r2SCAN molecular dynamics run on (111) surface of copper, initially bare, with 1.5 hydrogen atoms added per square nanometer, recoil ejection of CuH from the surface, kick along the outward normal to the group CuH as a whole with ligands that it shared with its neighbours, which has 9 Cu-Cu and 2 H-Cu bonds to the surface and whose Cu lies 0.96 Å below the highest atom, 0.66 nm² cell at 0 K (remark: not checked against measurements) finished: estimated asymptotic outward kinetic energy of CuH for an initial recoil energy of 4.856 eV = 0.11 eV, estimated asymptotic outward kinetic energy of CuH for an initial recoil energy of 5.481 eV = 0.74 eV, outward E_kin of Cu after escape (estimate for 7.065 eV recoil) = 1.92 eV